[r²SCAN molecular dynamics] bare InP(110), recoil ejection of P from the surface, kick 50° from the outward normal at a random open azimuth to the P atom, which has 3 P-In bonds to the surface and lies 0.01 Å below the highest atom, 1.47 nm² cell at 0 K, one trajectory after a recoil of 6.967 eV: magnetic moment within the P's atomic spheres (at 127.93 fs) = 1.18 μB
[r²SCAN+rVV10 on rescaled PBEsol geometries] Cu (Fm-3m), atomic B_ads on the (100) face, (9 -1 1) vicinal, unreconstructed, [011] step direction, terrace width 11.4 Å, 1 B/7.6 Å of step, B at step with 2 Cu(foot) + 2 Cu(terrace) + 1 Cu(edge) neighbours (remark: not checked against measurements): energy relative to its best terrace site = -0.04 eV
[harmonic transition-state theory on optB88-vdW//rev-vdW-DF2] the reaction HCOOH* → HCOO* + H* on Rh(111) precovered with 1.9 (EtCp) per nm², 1.57 nm² cell (remark: the same calculation in rev-vdW-DF2 missed its lab check on clean surfaces' barriers; any barrier to entering the layer is left out): log10 of the reaction probability per collision from the gas (300 °C, if the layer doesn't block it) = 0.0
[ωB97X-D3(BJ)] Ga(CH3)2I + HI → Ga(CH3)I2 + CH4 (gas-phase protonolysis): Ga-I distance (new bond in the first product) = 2.46 Å, Ga-I Mayer bond order (new bond in the first product) = 1.13, Hirshfeld charge on the Ga in the first product = 0.40 e, H-C distance (new bond in the second product) = 1.10 Å, H-C Mayer bond order (new bond in the second product) = 1.00
[rev-vdW-DF2//r²SCAN+rVV10] SiHMe3 adsorbed on fluorinated anatase TiO2(101), with 5.2 terminal F and 5.2 bridging F per nm², coverage 0.86 per nm², intact (remark: not checked against measurements; at best metastable, as a reacted form is lower in r2SCAN+rVV10): adsorption energy (negative if bound) = -0.29 eV
[harmonic transition-state theory on RPBE//rev-vdW-DF2] the reaction SiH3I* → SiH3* + I* on Co/Si-terminated CoSi2(110) (remark: it probably has a faster way to split): log10 of the forward rate constant in s⁻¹ (200 °C) = 11.5, log10 of the forward rate constant in s⁻¹ (300 °C) = 11.6, log10 of the forward rate constant in s⁻¹ (400 °C) = 11.7, log10 of the backward rate constant in s⁻¹ (300 °C, per site at unit coverages) = 8.0, log10 of the reaction probability per collision from the gas (300 °C) = -0.6
[r2SCAN] amorphous In2O3, In atom (bonded to 5 O; 2.69 Å from the defect) at interstitial H (charge -1; as a hydroxyl; nearest metals In at 2.3 Å, In at 2.7 Å, In at 2.7 Å, In at 2.8 Å and In at 3.1 Å) (remark: such values missed their lab check, which had only other elements; a learned potential made the glass; it may ionize in a larger cell; metals trap two of the electrons, and in HSE06 such forms are almost never as stable as charge +1; includes a lasting rearrangement of the glass): quadrupole coupling C_Q of ¹¹⁵In = 161 MHz, field-gradient asymmetry η = 0.86
[RPBE at r²SCAN's lattice] ZB GaAs, hydrogen–oxygen defect pair (H_i–O_As), charge 0, C3v symmetry, local vibrational mode: the 3rd highest of 4, shared by the defect's O and H, 2-fold degenerate (remark: the cell may be too small): harmonic wavenumber (64-site cell, one k-point) = 393 cm-1
[optB88-vdW//rev-vdW-DF2] I* on Si-terminated NiSi2(111) with Cl preadsorbed at a coverage of 8.7 nm⁻², A = 1.15 nm² (remark: the same calculation in rev-vdW-DF2 missed its lab check on clean surfaces; the surface itself rearranges; the layer rearranges into a higher form than its reference, and a lower one may exist): adsorption energy (negative if bound) = -1.24 eV, change in adsorption energy from the clean surface (positive if weaker) = 1.29 eV
[r²SCAN ΔSCF] amorphous Ga-Zn-O with Ga:Zn = 1:1, O atom (neighbours Ga at 1.84 Å (which has 4 O), Ga at 1.93 Å (5 O), Zn at 2.12 Å (3 O), Zn at 2.23 Å (4 O); 2.57 Å from the defect) at interstitial H (charge -1; as H on metal; nearest metals Zn at 1.7 Å, Zn at 1.7 Å, Zn at 2.8 Å, Zn at 3.1 Å and Ga at 3.2 Å) (remark: not checked against measurements; a learned potential made the glass; usually not the lowest form at this charge; without the cell's charged background, about 0.2 eV higher per unit of positive charge): core-level O 1s binding-energy shift (relative to its element's mean in the defect-free film) = -0.45 eV
[r²SCAN ΔSCF] amorphous In-Ga-Zn oxide (In:Ga:Zn = 2:1:2), O atom (of a hydroxyl; neighbours Zn at 1.93 Å (which has 4 O), Zn at 1.96 Å (4 O); H at 0.985 Å; 0.99 Å from the defect) at interstitial H (charge -1; as a hydroxyl; nearest metals Zn at 2.4 Å, In at 2.5 Å, Zn at 2.6 Å, Zn at 3.0 Å and In at 3.0 Å) (remark: a learned potential made the glass; it may ionize in a larger cell; metals trap two of the electrons, and in HSE06 such forms are almost never as stable as charge +1; includes a lasting rearrangement of the glass; without the cell's charged background, about 0.2 eV higher per unit of positive charge): core-level O 1s binding-energy shift (relative to its element's mean in the defect-free film) = 0.85 eV
[B3LYP-D4/C-PCM] second intermediate (INT2) in Si-N bond cleavage by H2F3⁻(aq) in silicon nitride represented by the cluster Si(NHSiH3)(NH2)2-NH2, 3 further explicit waters, etchant at 1 mol/L, associative path; at this point: adduct: Si-N distance (bond to the leaving group) = 2.003 Å, Si-F distance (new bond) = 1.731 Å, angle between the new bond and the bond to the leaving group = 180 degrees
[harmonic transition-state theory on optB88-vdW//rev-vdW-DF2] the reaction Cu(hfac)(cod)* → Cu(cod)* + hfac* on Al-terminated θ-CuAl2(001) precovered with 1.6 CH3CH(CH2)CH3 per nm², 1.83 nm² cell, cod: 1,5-cyclooctadiene, hfac: hexafluoroacetylacetonate (remark: the same calculation in rev-vdW-DF2 missed its lab check on clean surfaces' barriers; the layer has a lower arrangement that the search missed; the layer rearranges into a lower form than its reference; no saddle was found on the path; may be too fast, as any rise to the separated fragments isn't counted): log10 of the reaction probability per collision from the gas (300 °C, if the layer doesn't block it) = 0.0
[r²SCAN+rVV10] unpassivated GaSb(110) surface, etch step XeF2(g) → 2 F (each on 1 Ga) + Xe (near the surface, with no covalent bond to it) (XeF2 breaking its Xe-F bond), in-plane cell area of 1.58 nm² (remark: its k-points omit Γ, so the gap may be too wide): highest occupied level of the slab (before the step, relative to vacuum) = -5.12 eV, lowest unoccupied level of the slab (before the step, relative to vacuum) = -3.79 eV
[rev-vdW-DF2] unmodified AlN (10-10) surface, ordered monolayer of the carboxylic acid C9H18O2 (R-COOH → RCOO* + H*, R = octyl, H* on a surface anion) (remark: not checked against measurements; a small difference, which magnifies errors): reaction energy per added molecule (on going from 2.59 to 3.24 per nm², negative if favourable) = -5.3 eV, reaction energy per added molecule (on going from 3.24 to 4.32 per nm², negative if favourable) = -2.8 eV
[RPBE//rev-vdW-DF2] reaction Si2H6* → 2 SiH3* on Ni-terminated δ-Ni2Si(100) (axes b < a < c) precovered with 2.9 CH2CHCH2 per nm², A = 1.05 nm² (remark: not checked against measurements; the layer rearranges into a higher form than its reference, and a lower one may exist; it may split as it lands): reaction energy (each species adsorbed separately) = -0.28 eV
[PBEsol] β-Si3N4(0001) with NH2 and NH coverages of 6.0 and 6.0 nm⁻², band of the wag of NH2 bonded to Si (one mode per cell) at the reacting site before the step N-Hf(NH2)(NMe2)2* + NH3 → N-Hf(NH2)2(NMe2)* + HNMe2 (earlier: Hf(NMe2)4 binds at N-H and loses NMe2 as HNMe2, then NH3 replaces the grafted group's NMe2 with NH2, releasing HNMe2), simulation cell of 1.5 nm² (remark: not checked against measurements; less sure, as it couples to atoms that were held): infrared intensity (per cell, field normal to the surface) = 12 km/mol
[r²SCAN+rVV10] Mg and W co-doped wurtzite GaN (12.5% and 4.17% of cation sites, respectively), single-domain, fully relaxed Ga40Mg6W2N48 supercell, one special quasi-random structure (remark: this method missed its lab check): piezoelectric constant d33 = 4.1 pm/V, piezoelectric constant d31 = -1.8 pm/V, piezoelectric constant d15 = -3.1 pm/V, piezoelectric constant d33,f of a clamped film (along c) = 2.97 pm/V
[r2SCAN] amorphous multicomponent oxide with In, Ga and Zn cations in a mole ratio of 5:1:6, O atom (bonded to 4 Zn; 3.09 Å from the defect) at interstitial H (charge +1; as a hydroxyl; nearest metals Zn at 2.4 Å, Ga at 2.6 Å, Zn at 2.6 Å, Zn at 2.7 Å and In at 2.8 Å) (remark: not checked against measurements; a learned potential made the glass; without the cell's charged background, about 0.2 eV higher per unit of positive charge; with the core hole its sign may differ): initial-state O 1s binding-energy shift (relative to its element's mean in the defect-free film) = 0.16 eV, initial-state O 1s binding-energy shift (relative to the same atom without the defect) = 0.07 eV
[rev-vdW-DF2] bilayer of GaSe-type GaInS2 (S-In-Ga-S from the bottom) on SnSe2 in AbC AbbA stacking, registry given bottom first, anions in caps, strained to a shared lattice constant a (remark: not checked against measurements; sensitive to the choice of valence shells): interlayer spacing between the facing atomic planes = 2.985 Å
[PBEsol ΔSCF on r²SCAN+rVV10 geometries] clean (-111) face of ZrO2 in the monoclinic phase, Ti atom (bonded to 4 N, and to 2 O of the surface) of intact adsorbed Ti(NMe2)4, θ = 0.75 nm⁻² (remark: not checked against measurements; less sure for a transition metal in a compound): core-level Ti 2p3/2 binding-energy shift (relative to Ti bonded to 4 N in gaseous Ti(NMe2)4) = 0.83 eV
[HSE06] ordered In0.25Al0.75P (P-43m), tungsten-on-indium substitution (WIn), ordered phase of the alloy (remark: spin-orbit coupling matters here, and is left out; less sure for a partly filled d or f shell; a charge may not be stable; the host's gap may be too narrow): transition level above valence band (+2/+1) = 0.02 eV, transition level below conduction band (+2/+1) = 2.38 eV
[harmonic transition-state theory on r²SCAN+rVV10//rev-vdW-DF2] reaction Ni(Cp)* → Ni(cyclo[CCHCHCHCH])* + H* on Al-terminated NiAl(100) (remark: the same calculation in rev-vdW-DF2 missed its lab check on barriers): log10 of the forward rate constant in s⁻¹ (200 °C) = -2.1, log10 of the forward rate constant in s⁻¹ (300 °C) = 0.5, log10 of the forward rate constant in s⁻¹ (400 °C) = 2.3, log10 of the backward rate constant in s⁻¹ (300 °C, per site at unit coverages) = 1.2
[LAK on r²SCAN geometries] amorphous In-Zn-O with In:Zn = 2:1, O atom (bonded to 3 In and 1 Zn at 2.05 to 2.20 Å), defect-free, melt-quenched sample 8 (remark: such values missed their lab check; a learned potential made the glass): quadrupole coupling C_Q of ¹⁷O = -2.10 MHz
[HSE06] β-Ga2O3 (C2/m), Fe on Ga's site next to Zn on Ga's site, charge +2, spin 3, on the Ga site with 4 O at a mean 1.84 Å and the Ga site with 6 O at a mean 2.00 Å, about C1 symmetry (remark: the ground state is unsure): net spin on all the Fe atoms = 3.61 electrons, net spin on all the Ga atoms = -0.01 electrons, net spin on all the O atoms = 2.40 electrons, net spin on all the Zn atoms = 0.01 electrons
[r2SCAN] tetragonal rutile SnO2, cobalt-on-tin substitution (CoSn), lowest-energy structure taken separately for each charge (remark: the supercell may bias an open shell's anisotropy; not checked against measurements): slope of the formation energy with tensile biaxial strain in the (001) plane (charge 0) = 149 meV/%, slope of the formation energy with tensile strain under uniaxial stress along [100] (charge 0) = 30 meV/%
[r²SCAN on HSE06 geometries] baddeleyite-type HfO2, tin–magnesium defect pair (SnHf–MgHf), charge -1, spin 1/2, about C1 symmetry, nucleus: Hf with 7 O at 2.03 to 2.21 Å, 2.17 Å from the atom with the most spin (remark: this charge is never the stable one): net spin on the atom (in its Voronoi cell) = -0.013 electrons
[optB88-vdW//rev-vdW-DF2] OH* dissociation step to H* + O* on RhAl(110), Al/Rh termination, 8.9 O per nm² precoverage, A = 1.01 nm² (remark: the same calculation in rev-vdW-DF2 missed its lab check on clean surfaces' barriers; the surface itself rearranges; the layer rearranges into a higher form than its reference, and a lower one may exist; the barrier may be too high, as the path starts above the reactants' lowest state; may include a further rebuilding of the surface): reverse activation barrier from the separately adsorbed products = 1.11 eV
[rev-vdW-DF2 on r²SCAN+rVV10 geometries] glassy Si4O5N2, reaction Si-N + H2 → Si-H + H-N of one molecule with one Si-N bond, cleavage of one typical 1.73 Å bond between the attacked Si (bonded to 2 O, 2 N) and N (bonded to 3 Si, at 131° and 131° to the cleaved bond) (remark: barely checked against measurements; a learned potential made the glass; probably about 0.2 eV too low, to judge by coupled cluster on molecules; the attacked bond doesn't fully break; a higher saddle may lie on the way): transition-state energy (relative to the free gas and the empty glass) = 2.61 eV, activation barrier (from the molecule's lowest state beside the bond) = 2.71 eV
[r²SCAN with semicore states] amorphous Ga-Zn-O with Ga:Zn = 2:1, Ga atom (bonded to 4 O at 1.83 to 1.89 Å), defect-free, melt-quenched sample 4 (remark: such values missed their lab check; a learned potential made the glass): quadrupole coupling C_Q of ⁷¹Ga = 20.3 MHz
[r²SCAN+rVV10] hydroxylated (101) face of α-cristobalite SiO2 with 4.9 OH nm⁻² present as single silanols, band of the O-H stretch of hydrogen-bonded OH bonded to Si (the 3rd highest in wavenumber of 3 such; one mode per cell) at the reacting site after the step O-H* + Si(nPr)(OMe)3 → O-Si(OMe)3* + C3H8, simulation cell of 1.6 nm² (remark: the product may have lower forms): mean length of the stretching bonds = 0.984 Å, Cartesian force constant between the bond's two atoms (along the bond) = 39.0 eV/Å², hydrogen-bond length from H to O = 1.69 Å
[r²SCAN ΔSCF on r²SCAN+rVV10 geometries] hydroxyl-terminated α-Al2O3(0001) at a bridging OH coverage of 15.3 nm⁻², C atom (in a molecule with no bond to the surface; bonded to 2 H, C and P) of intact adsorbed BuPO3H2, θ = 0.73 nm⁻² (remark: not checked against measurements): core-level C 1s binding-energy shift (relative to C bonded to 2 H, C and P in gaseous BuPO3H2) = -1.30 eV, initial-state part of the C 1s shift (relative to C bonded to 2 H, C and P in gaseous BuPO3H2) = -0.58 eV, final-state (screening) part of the C 1s shift (relative to C bonded to 2 H, C and P in gaseous BuPO3H2) = -0.72 eV